{"formula": "CaNiAgSi2", "sg": "I-4m2", "xc": "PBEsol", "volume per atom [Å³ per atom]": 16.7}
{"formula": "orthorhombic RbNa2AgSO", "sg": "Pmn21", "xc": "r²SCAN", "static εr": 8.1}
{"formula": "monoclinic ZrTaTiSi6", "sg": "P2", "xc": "PBEsol", "Debye temperature ΘD from the average sound velocity [K]": 616.9}
{"formula": "RaSrSTe", "sg": "R3m", "case": "on the lattice of BaSrSTe", "xc": "PBEsol", "static εr": 12.4}